Calculated properties

Calculations on the InP(110) surface carrying 1.4 adsorbed bromine atoms per nm², with no adsorbates beforehand (1.47 nm² surface cell) with r²SCAN+rVV10 (remark: from a provisional projection) yield a mean ICOHP per Br–P bond, added Br with 1 P neighbours of -5.28 eV and a mean ICOBI per Br–P bond, added Br with 1 P neighbors of 0.91.